First-principles data

vdW-DF-cx gives Be_Co in gamma′-Co3Ta (Be doping level: 8.33%) a density of states within about 0.4 eV of the Fermi level of 0.961 states/eV per atom.